Computed values

## W3Ta5 (R32, no. 155)
GGA-PBEsol results
density of states within about 0.4 eV of the Fermi energy: 0.986 states/eV per atom
mixing energy relative to W and Ta in the Pm-3n structure: 11.21 meV/atom

## strontium tellurate (P2/c, no. 13), (010) facet, t_film = 12.1 Å
HSE06 results
surface energy per unit area: 0.4 J m-2

## GdSI, 2D slab
r²SCAN results
electron affinity (EA): 4.2 eV

## Mg2LaPt2 (P4/mmm)
HSE06 results
density of states within about 0.4 eV of the Fermi energy: 0.424 states/eV per atom